formula, space group, system, theory, result, measured
RuSO4, Cmcm, -, HSE06, net moment 0.0 μB per atom, -
Pa3C2As, P63/mmc, -, r²SCAN, energy of formation -0.7 eV per atom, -
Sr₂Pd, R3̄m, -, r²SCAN+rVV10, net moment 0.0 μB per atom, -
AlB₁₂C₆N₁₀, Pmm2, -, r²SCAN, bulk modulus 129 GPa, -
Mn₅FeCr₆N₁₂, Cmmm, -, r²SCAN, net moment 0.0 μB per atom, -
Ti₂OsIr₂Ge₂, F4̄3m, -, DD-RSH-CAM with spin-orbit coupling, computed excess of the least direct gap over the band gap by DD-RSH-CAM 0.00 eV, -
Ba4Sr2C9, C2/m, (13-1) surface, r²SCAN+rVV10, ionization potential 2.5 eV, -
Al24SnGe4TcO48, P2, -, r²SCAN, bulk modulus 188 GPa, -
Mo₁₇FeSi₃₆, P4/mmm, -, r²SCAN, net moment 0.0 μB per atom, -
Al2Te3, Cc, Sb on Te's site, "the study of a defect (r²SCAN+rVV10, against HSE06's band edges)", "defect's formation energy in mid-gap, under the growth that favours it 0.84 eV", -
AgCu₂TaSe₄, P4̄2m, -, r²SCAN, volume 25 Å³ per atom, -
Nb₈W₅Ir₃, Pmmm, -, r²SCAN, energy of formation -0.3 eV per atom, -
praseodymium chromite (PrCrO₃), Pnma, -, r²SCAN+U, density 6.85 g/cm³; energy above competing phases -128 meV/atom, "density = 6.949 g/cm³ (perovskite, from unit-cell volume)"
Li₅CuSi₃O₉, P2₁, -, r²SCAN, bulk modulus 77 GPa, -
Tl2CS3, C2/c, (110) surface, r²SCAN+rVV10, surface energy 0.2 J/m², -
Nb₂B₃(131) slab, Cmcm, -, r²SCAN, work function 4.3 eV, -